Calculated properties

LDA predicts that tetragonal AlSc2N3 (space group I-4m2, #119) has a CBM effective mass of 0.63 m0.

GGA-PBE gives MgCd2Zn2S5 (space group C2/m) (remark: doubtful: the gap is so narrow that the bands may be inverted) a CBM effective mass of 0.23 m0.